Simulation summary

We ran PBE0-D3(BJ)//ωB97X-D3(BJ) on the gas-phase ion-pair formation e⁻ + W(vinyl)F5 → WF5⁻ + C2H3⁺ + e⁻ (remark: not checked against measurements) and found that its thermochemical threshold at 0 K is 8.84 eV. We ran scalar-relativistic r²SCAN on an isolated pair of neutral Ne and Ru atoms (lowest electronic state found) and found that its E(HOMO) at a distance of 1.1 Å is -4.43 eV, its E(HOMO) at a distance of 1.2 Å is -4.41 eV, its E(HOMO) at a distance of 1.3 Å is -4.38 eV, its E(HOMO) at a distance of 1.4 Å is -3.89 eV, its E(HOMO) at a distance of 1.5 Å is -3.98 eV and its E(HOMO) at a distance of 1.6 Å is -3.88 eV. We ran harmonic transition-state theory on rev-vdW-DF2 on the reaction SiF2I2* → SiFI2* + F* on Ni/Si-terminated NiSi(111) (remark: this method missed its lab check on barriers; only an estimate, as no saddle converged) and found that its log10 of the forward rate constant in s⁻¹ at 200 °C is 2.0, its log10 of the forward rate constant in s⁻¹ at 300 °C is 3.9, its log10 of the forward rate constant in s⁻¹ at 400 °C is 5.2, its log10 of the reverse rate constant in s⁻¹ at 300 °C, per site at unit coverages is -8.9 and its log10 of the reaction probability per gas-surface collision at 300 °C is -8.6. When a Zn atom (bonded to 4 O; 2.08 Å from the defect) at an O vacancy (charge +2; the missing O was bonded to 4 Zn; nearest metals Zn at 2.0 Å, Zn at 2.1 Å, Zn at 2.2 Å, Zn at 2.8 Å and Zn at 3.3 Å) in non-crystalline In–Ga–Zn oxide with [In]:[Ga]:[Zn] = 1:1:4 is calculated with r²SCAN (remark: such values missed their lab check; a learned potential made the glass), the ⁶⁷Zn NQCC (C_Q) is 39.2 MHz and the quadrupolar asymmetry parameter η$_Q$ is 0.28. When an intermediate of the gas-phase ligand exchange MoO2F2 + AlH(CH3)2 → MoH(O)2F + Al(CH3)2F (singlet, with both the old and the new bonds) is calculated with PBE0-D3(BJ)//ωB97X-D3(BJ) (remark: not checked against measurements), the H − H(separated reactants) at 298 K is -138.4 kJ mol⁻¹. We ran rev-vdW-DF2//r²SCAN+rVV10 on Si(100)-(2×1):H (one H on each dimer atom) with 0.8 H per nm² replaced by F (cell area 1.18 nm²) (remark: r2SCAN+rVV10 missed its lab check on level shifts) and found that its ΔE$_{vac}$ vs. the unmodified surface (referenced to the potential deep in the slab) is 0.19 eV. We ran TASK on V_O defect in the interface region of a-ZrO$_2$ on a-Al$_2$O$_3$ (5.2 Å deep in the a-Al$_2$O$_3$ layer measured from interface 2, bonded to 3 Al) (remark: one site in one model; a metastable level in HSE06; a lower structure may be missing; the same calculation in HSE06 missed its lab check) and found that its ε(+2/+1) − E$_{VBM}$, a-ZrO$_2$ is 4.12 eV. We ran scalar-relativistic r²SCAN on a pair of neutral B and Si atoms in vacuum (lowest unrestricted SCF solution located) (remark: spin-contaminated, so the true ground state's may differ) and found that its difference between the numbers of majority- and minority-spin electrons at 1.3 Å is 1 and its difference between the numbers of majority- and minority-spin electrons at 1.4 Å is 1. When a free-standing (110) film of 5 cation layers cut from zinc blende (F-43m) GaN (indices defined for lattice constants 4.5, 4.5, 4.5 Å, nothing adsorbed) is calculated with PBEsol on r²SCAN+rVV10 geometries (remark: not checked against measurements), the surface formation energy (mean of both faces) is 1.94 J/m^2, the energy relative to bulk wurtzite (P63mc) is 707.1 meV per cation, the energy of the crystal that it was cut from relative to the bulk wurtzite (P63mc) phase is 11.9 meV per cation and the absolute value of the vacuum-level discontinuity across the film is 0.00 eV. We ran r²SCAN+rVV10 on polar orthorhombic (Pca21) ZrO2 with In on 6.25% of the cation sites and compensating vacancies on 1.56% of the O sites (stress-free, one quasi-random Zr30In2O63 cell, lowest unconstrained path found for polarization reversal in 32 formula units) and found that its volume per cation site at the transition state is 34.01 Å³ and its calculated band gap E$_g$ (at the transition state) is 3.94 eV. When ZnCl$_2$ adsorbed on the Rh(111) surface is calculated with RPBE//rev-vdW-DF2 (remark: the same calculation in rev-vdW-DF2 missed its lab check; some starts fell apart, so it may be short-lived), the E$_{ad}$ (negative = bound) is -0.72 eV and the energy of formation from Zn(s), HCl(g) and H$_2$(g) is -1.78 eV. We ran HSE06 on F occupying the oxygen site in amorphous 4:1:1 In-Ga-Zn oxide (n-type limit (E$_F$ at the CBM), references ½F$_2$ and ½O$_2$) (remark: a learned potential made the glass; not checked against measurements; the sites that gave a value needn't be typical; some sites trap no further electrons; some of its traps are shallow in r2SCAN, and may ionise in a larger cell) and found that its standard deviation of the formation energy over sites, charge state -1 is 0.75 eV. We ran scalar-relativistic MP2 on a pair of neutral H and Cr atoms in vacuum (lowest-lying state found, measured from the free-atom dissociation limit) (remark: not checked against measurements) and found that its two-body interaction energy at 0.05 Å separation is 4865.0 eV, its two-body interaction energy at 0.07 Å separation is 3093.1 eV, its two-body interaction energy at 0.15 Å separation is 971.9 eV, its two-body interaction energy at 0.2 Å separation is 594.1 eV, its two-body interaction energy at 0.25 Å separation is 387.4 eV and its two-body interaction energy at 0.3 Å separation is 260.7 eV. We ran transition-state theory on r²SCAN+rVV10 on the reaction AlMe3 → C3H8Al* + H* (by C-H scission, on the surface's metal atoms; AlMe3 = trimethylaluminium) on clean TiN (100) facet (cell footprint 1.16 nm², gas pressure set to 10 Pa) (remark: this method missed its lab check on sticking probabilities) and found that its E$_a$(from adsorbed state, 250 °C) in the Arrhenius rate law is 1.75 eV, its log10 of the first-order pre-exponential factor for reaction of the adsorbed species in s⁻¹ at 250 °C is 12.8, its log k (base 10, k in s⁻¹) for the surface reaction from the adsorbed state at 250 °C is -4.1, its log10 of the back-reaction rate constant in s⁻¹ at 250 °C is 5.8 and its log10 of the probability of reaction per gas-surface collision at 250 °C is -3.6. When Al-doped m-HfO$_2$ (P21/c), 6.25 cat% Al, with 1.56% compensating O vacancies (epitaxial constraint: polar phase (001), biaxial strain -3%, orientation of lowest energy for this phase, 1 SQS, Hf$_{30}$Al$_2$O$_{63}$) is calculated with PBEsol (remark: not checked against measurements), the ⟨ε^S⟩, static relative permittivity is 17.4, the static κ normal to the film at fixed strain, long axis out-of-plane, 2-fold axis in-plane is 15.2, the ε$_∞$ (mean) is 4.91, the lowest eigenvalue of the clamped static dielectric tensor is 14.5, the intermediate principal value of the clamped static dielectric tensor is 18.1 and the largest principal static ε$_r$ at constant strain is 19.6. We ran HSE06-D3(BJ)//r²SCAN+rVV10 on the reaction Hf(acac)3* + F* + Sn(acac)2(g) → Hf(acac)4* + SnF(acac)(g) at a top Hf atom (originally bonded to 6 F) on amorphous HfF4 (1.39 nm² cell) (remark: not checked against measurements; a state may be metastable; crowded by its periodic images; includes a rearrangement of the surface; one site of one small amorphous model) and found that its reaction energy for uptake of the ligand is 0.44 eV.